compound & system & theory & remark & ²⁹Si isotropic hyperfine coupling constant [MHz] & anisotropic ²⁹Si hyperfine constant b (A∥ = a + 2b) [MHz] \\
\hline
Si-I & Nb on a lattice site, charge -1, spin 1, about Td symmetry, nucleus: Si with 3 Si at 2.34 Å and 1 Nb at 2.50 Å, 2.5 Å from the atom with the most spin, mean of 4 alike & r2SCAN on HSE06 geometries & the isotropic part lacks core polarization & 26.2 & 0.51 \\